DFT results

Compound & System & Functional & Remark & Result \\
\hline
SiBCN (amorphous, 8 at% H, model formula Si₂₈B₂₄N₅₄C₈H₁₀) & reaction B-N + H2 → B-H + H-N of one molecule with one B-N bond, cleaving one typical 1.49 Å bond, attacked B center with 2 N and 1 C ligands, leaving N linked to 1 B and 2 Si, angles to the bond at the leaving atom 104° and 129° & r2SCAN+rVV10 & the glass is a bond-switching model; other bonds change too; this glass's gap and easiest reactions may be those of defects & transition-state ΔZPE with respect to the free molecule and the bare glass 0.14 eV \\
bare TiN(100) & reaction RuCp2 → Ru(C5H5)* + C5H5* (dissociative adsorption), 1.16 nm² cell & r2SCAN+rVV10 & the saddle covers only a later part of the step & ZPE correction to the transition state energy, referenced to the separated reactants -0.09 eV \\
porous OSG low-k dielectric (SiCOH) with Si:CH3 = 3:2 (represented by Si₂₇C₁₈O₄₅H₅₄) & reaction Si-O + HCl → Si-Cl + H-O of one molecule with one Si-O bond, at a typical Si–O–Si linkage of 150°, breaking bond 1.62 Å, target Si bonded to 3 O and 1 C, leaving O to 2 Si & r2SCAN+rVV10 & the glass is a bond-switching model; rough, as the saddle's unstable mode wasn't resolved & transition-state ΔZPE with respect to the free molecule and the bare glass 0.11 eV \\
H-covered GaN(0001)-(2×2) surface with N adatoms & reaction CH3(g) + H* → CH4(g) (abstraction by a radical) at a surface N adatom, in-plane supercell area 1.05 nm² & r2SCAN+rVV10 & - & ZPE correction to the transition state energy, referenced to the separated reactants -0.03 eV; change in the reaction energy on including ZPE, for separated reactants going to separated products 0.09 eV \\
amorphous hydrogenated silicon carbonitride (a-SiCN:H) containing 39 at.% hydrogen (Si₃₆N₂₂C₂₈H₅₄ model) & reaction Si-C + HBr → Si-Br + H-C of one molecule with one Si-C bond, single site chosen for a low-energy transition state: bond length 1.92 Å, Si under attack with 2 N and 2 C neighbors, departing C with 1 H and 3 Si neighbors and angles to the bond of 93°, 102° and 146° & r2SCAN+rVV10 & the glass is a bond-switching model; the highest of 2 saddles & transition-state ΔZPE with respect to the free molecule and the bare glass -0.04 eV \\
amorphous HfSiO4 & reaction Si-O + H2O → Si-OH + H-O of one molecule with one Si-O bond, at one 1.59 Å bond picked for a low transition state, with the attacked Si bonded to 4 O, and the leaving O to 1 Si and 1 Hf at an angle of 117° to the bond & r2SCAN+rVV10 & a learned potential made the glass; other bonds change too; the attacked bond doesn't fully break & transition-state ΔZPE with respect to the free molecule and the bare glass 0.10 eV; zero-point energy correction to the reaction energy (relative to the free gas and the empty glass) 0.13 eV \\
Si₂N₂O with an amorphous structure & reaction Si-O + H2O → Si-OH + H-O of one molecule with one Si-O bond, scissile bond of 1.63 Å chosen to give a low-energy transition structure, attacked Si center bearing 3 O and 1 N, departing O 2-fold coordinated by Si with a bond angle of 120° & r2SCAN+rVV10 & a learned potential made the glass; the attacked bond doesn't fully break & transition-state ΔZPE with respect to the free molecule and the bare glass 0.00 eV; zero-point energy correction to the reaction energy (relative to the free gas and the empty glass) 0.12 eV \\
Al₂SiO₅ with an amorphous structure & reaction Al-O + H2O → Al-OH + H-O of one molecule with one Al-O bond, at one 1.7 Å bond selected for low transition-state and product energies, attacked Al coordinated by 4 O, leaving O by 2 Al, Al–O–Al angle 126° & r2SCAN+rVV10 & a learned potential made the glass; other bonds change too; the attacked bond doesn't fully break & transition-state ΔZPE with respect to the free molecule and the bare glass 0.01 eV; zero-point energy correction to the reaction energy (relative to the free gas and the empty glass) 0.14 eV \\
Si₅₂N₅₆H₁₆ model of Si-rich a-SiN:H with 13% hydrogen content & reaction Si-N + H2O → Si-OH + H-N of one molecule with one Si-N bond, one site selected as typical, initial bond length 1.75 Å, attacked Si linked to 1 H and 3 N, leaving-group N to 3 Si at 108° and 125° to the bond being broken & r2SCAN+rVV10 & the glass is a bond-switching model; the attacked bond doesn't fully break & transition-state ΔZPE with respect to the free molecule and the bare glass -0.01 eV; zero-point energy correction to the reaction energy (relative to the free gas and the empty glass) 0.13 eV \\
ZrO₂ with an amorphous structure & reaction Zr-O + NH3 → Zr-NH2 + H-O of one molecule with one Zr-O bond, representative scissile bond of 2.02 Å, attacked Zr center 7-fold coordinated by O, departing O 3-fold by Zr, angled 107° and 145° from that bond & r2SCAN+rVV10 & a learned potential made the glass; other bonds change too; rough, as the saddle's unstable mode wasn't resolved; the attacked bond doesn't fully break & transition-state ΔZPE with respect to the free molecule and the bare glass 0.10 eV \\
SiO₂ with an amorphous structure & reaction Si-O + H2O → Si-OH + H-O of one molecule with one Si-O bond, for cleavage of one 1.63 Å bond selected for a low transition-state energy, where the attacked Si has 4 O neighbors and the departing O has 2 Si neighbors, with an Si–O–Si angle of 117° & r2SCAN+rVV10 & a learned potential made the glass; the attacked bond doesn't fully break & transition-state ΔZPE with respect to the free molecule and the bare glass -0.02 eV; zero-point energy correction to the reaction energy (relative to the free gas and the empty glass) 0.10 eV \\
amorphous-state AlOF & ligand transfer F* + AlCl(CH3)2 → CH3* + AlFCl(CH3), which hands CH3 to a top Al atom (originally bonded to 4 F and 2 O), 1.39 nm² slab cell & r2SCAN+rVV10 & one site of one small amorphous model; the starting site has a lower form & ZPE correction to the transition-state energy (vs. separated reactants) 0.07 eV; zero-point correction to ΔEr, non-interacting reactants to non-interacting products 0.04 eV \\
amorphous GeS2 & reaction Ge-S + H2O → Ge-OH + H-S of one molecule with one Ge-S bond, at one 2.22 Å bond picked as typical, with the attacked Ge bonded to 4 S, and the leaving S to 2 Ge at an angle of 100° to the bond & r2SCAN+rVV10 & a learned potential made the glass; rough, as the saddle's unstable mode wasn't resolved; a higher saddle may lie on the way & transition-state ΔZPE with respect to the free molecule and the bare glass 0.03 eV \\
clean (110) surface of tungsten & reaction C4H11OSi* + H2O → SiMe3(OMe) + OH* at a full inhibitor layer of methoxytrimethylsilane (bound by SiMe3(OMe) → SiC4H11O* + ½ H2; 2.7 per nm²), in-plane cell area 1.48 nm² & r2SCAN+rVV10 & some of the layer's molecules broke further as it was packed & ZPE correction to the transition-state energy, relative to the separated reactants 0.01 eV \\
amorphous Y2Si2O7 & reaction Y-O + H2O → Y-OH + H-O of one molecule with one Y-O bond, at one 2.31 Å bond picked as typical, with the attacked Y bonded to 7 O, and the leaving O to 1 Si and 2 Y at angles of 87° and 127° to the bond & r2SCAN+rVV10 & a learned potential made the glass; other bonds change too; the highest of 2 saddles; the H passes by way of another atom; rough, as the saddle's unstable mode wasn't resolved; the attacked bond doesn't fully break & transition-state ΔZPE with respect to the free molecule and the bare glass 0.09 eV \\
H-passivated 4H-SiC(112̄0) & reaction SiH2(g) + H* → SiH3* (insertion in a surface bond) at a surface Si atom, in-plane supercell area 1.07 nm² & r2SCAN+rVV10 & a structure isn't fully relaxed & ZPE correction to the transition state energy, referenced to the separated reactants 0.08 eV; zero-point vibrational contribution to ΔE_ads in the pre-reaction state 0.10 eV; difference in zero-point energy between the product and the separated reactants (product minus reactants) 0.14 eV \\
OSG (SiCOH) with a Si-CH₂-Si to Si-O-Si ratio of 1:3 (Si₃₂C₁₆O₄₈H₃₂ cell) & reaction Si-O + HBr → Si-Br + H-O of one molecule with one Si-O bond, scissile bond of 1.63 Å chosen to give a low-energy transition structure, attacked Si center bearing 3 O and 1 C, departing O 2-fold coordinated by Si with a bond angle of 130° & r2SCAN+rVV10 & the glass is a bond-switching model; rough, as the saddle's unstable mode wasn't resolved; the attacked bond doesn't fully break & transition-state ΔZPE with respect to the free molecule and the bare glass 0.11 eV \\
a-SiO₂ (1 OH per 6 Si, Si₃₆O₇₅H₆ supercell) & reaction Si-O + NH3 → Si-NH2 + H-O of one molecule with one Si-O bond, representative scissile bond of 1.61 Å, attacked Si center 4-fold coordinated by O, departing O 2-fold by Si with a bond angle of 134° & r2SCAN+rVV10 & the glass is a bond-switching model; rough, as the saddle's unstable mode wasn't resolved & transition-state ΔZPE with respect to the free molecule and the bare glass 0.11 eV \\
Hf₂Si₂O₅N₂ with an amorphous structure & reaction Hf-O + H2O → Hf-OH + H-O of one molecule with one Hf-O bond, at one 1.89 Å bond picked as typical, with the attacked Hf bonded to 3 O and 2 N, and the leaving O to 1 Si and 1 Hf at an angle of 157° to the bond & r2SCAN+rVV10 & a learned potential made the glass; the attacked bond doesn't fully break & transition-state ΔZPE with respect to the free molecule and the bare glass 0.08 eV; zero-point energy correction to the reaction energy (relative to the free gas and the empty glass) 0.09 eV \\
ZrSiO₄ with an amorphous structure & reaction Si-O + H2O → Si-OH + H-O of one molecule with one Si-O bond, one representative site: d(Si–O) = 1.67 Å, attacked Si neighbors 4 O, leaving O neighbors 1 Si + 2 Zr, ∠Si–O–X = 126°, 129° from this bond & r2SCAN+rVV10 & a learned potential made the glass; other bonds change too; the attacked bond doesn't fully break & transition-state ΔZPE with respect to the free molecule and the bare glass -0.01 eV; zero-point energy correction to the reaction energy (relative to the free gas and the empty glass) 0.13 eV \\
Cu₂O(100) with a bridging OH density of 5.6 nm⁻², as a model of the native oxide on Cu & reaction C2H3O2* + H2 → AcOH + H* at a full inhibitor layer of acetic acid (bound by AcOH + OH* → C2H3O2* + H2O; 5.6 per nm²), in-plane cell area 1.43 nm² & r2SCAN+rVV10 & the reference surface relaxed to a lower form & ZPE correction to the transition-state energy, relative to the separated reactants 0.12 eV \\
Na₂Si₂O₅ with an amorphous structure & reaction Na-O + H2O → Na-OH + H-O of one molecule with one Na-O bond, site: one bond selected for low TS energy, length: 2.48 Å, attacked Na neighbours: 4 O, leaving O neighbours: 1 Si + 3 Na, angles to the bond at O: 96°, 120°, 121° & r2SCAN+rVV10 & a learned potential made the glass; other bonds change too; leaves out any barrier to the bond's final parting; includes a lasting rearrangement of the glass & transition-state ΔZPE with respect to the free molecule and the bare glass 0.07 eV \\
Si₂₈B₆P₄O₇₅ glass (a borophosphosilicate with Si, B and P in the atomic proportions 14:3:2) & reaction P-O + H2O → P-OH + H-O of one molecule with one P-O bond, attack on P in one PO4 unit, breaking a representative 1.56 Å bond to the O that bridges 1 P and 1 Si at 151° & r2SCAN+rVV10 & the glass is a bond-switching model; other bonds change too; the highest of 2 saddles; the H passes by way of another atom; a higher saddle may lie on the way & transition-state ΔZPE with respect to the free molecule and the bare glass 0.01 eV \\
Si(111) with one F on each top Si atom & etch step (*Si)3SiF + Cl(g) → (*Si)2SiClF + *Si• (Cl• breaking the Si-Si back bond), 1.15 nm² slab cell & r2SCAN+rVV10 & its electronic state is in doubt; the saddle may be that of another motion; without the halogen atom's spin-orbit coupling & ZPE correction to the transition-state energy (vs. separated reactants) 0.01 eV \\